First-principles data

tetragonal Ba4Nb3O10 (I4/mmm, tetragonal); r2SCAN; enthalpy of formation: -3.1 eV atom⁻¹